First-principles data

When zinc-blende MgSe (space group F-43m) is calculated with AFQMC, the average volume per atom is 26.0 Å^3/atom. When Ag8Au2Sn2BiSb3 (space group Fmm2) is calculated with r2SCAN meta-GGA, the average volume per atom is 21.0 Å^3/atom. When Tl5Br4I (space group I4/mmm) is calculated with PET-MAD-S 1.6 (machine-learned potential), the average volume per atom is 38.5 Å^3/atom. When TiMo3 (space group Immm) is calculated with N12, the average volume per atom is 15.4 Å^3/atom. We ran r2SCAN meta-GGA on Cu2ZnTiS4 (space group Pmn21) and found that its average volume per atom is 18.9 Å^3/atom. When SrCaSe3S (space group Aem2) is calculated with HSE06 hybrid DFT, the average volume per atom is 25.2 Å^3/atom. We ran HSE06 hybrid DFT on TlCu3Se2 (space group C2/m) and found that its average volume per atom is 20.3 Å^3/atom. When Ba2Ga2Al2Se7S (space group Cm) is calculated with DFT (PBEsol), the average volume per atom is 27.6 Å^3/atom. When Ba4ZnHgO6 (space group Cc) is calculated with DFT (PBEsol), the average volume per atom is 17.9 Å^3/atom. We ran HISS on Sc4CSe2S (space group Cmmm) and found that its average volume per atom is 17.8 Å^3/atom. We ran DFT (PBEsol) on Ti2Ru4PtAl3 (space group R3m) and found that its average volume per atom is 13.7 Å^3/atom. When Fe4Pt5 (space group I4/mmm) is calculated with DFT (PBEsol), the average volume per atom is 13.6 Å^3/atom.